Crystal; Symmetry; Method; ΔEf [eV per atom]; measured
K2OsO4 (potassium osmate); I4/mmm; PBE; -1.4; -
KNaCu2O4; P21/m; r²SCAN+rVV10; -1.2; -
Pb3W2Tc2O13; P1; r²SCAN+U; -1.9; -
stishovite-type beryllium fluoride; -; HSE06; -3.1; BeF2 (phase not stated): formation enthalpy -1000 kJ/mol (298 K)
NaLi5(CO3)3; P1; HSE06; -1.9; -
LiLaAg2P2; P-3m1; HSE06; -0.8; -
MnNbO4; I-4m2; r²SCAN; -2.3; -
HfMnPd2; Fm-3m; r²SCAN; -0.6; -
GdPtSi; Pnma; r²SCAN; -1.2; -
YCo2Ga5; P4/mmm; r²SCAN; -0.3; -
CaNi2O4; P21/m; r²SCAN+U; -1.7; -
Ba3Zr2O7; I4/mmm; r²SCAN+rVV10; -3.5; -
defect chalcopyrite HgGa2S4; I-4; r²SCANh; -0.7; -
CsAlI4 (cesium tetraiodoaluminate); I41/amd; r²SCAN+rVV10; -1.1; -
LiSbO3; R-3; r²SCAN; -1.8; -
Na3BS3 (sodium orthothioborate); Cc; PBE; -0.9; -
(C4H8O2)(Cl2); C2/m; r²SCAN; -0.3; -
Ta2VSn; P42/mmc; r²SCAN; 0.0; -
Li3YI6 (lithium yttrium iodide); C2; r²SCAN+rVV10; -1.5; -
Cs3Hg4F12; P4/mmm; r²SCAN; -2.0; -
NaMnH3; C2/m; r²SCAN; -0.2; -
BaThO3 (barium thorate); Pnma; PBE; -3.4; -
beta-KSbP2Se6; P21; PBE; -0.4; -
NaLi2Bi; Fm-3m; r²SCAN; -0.6; -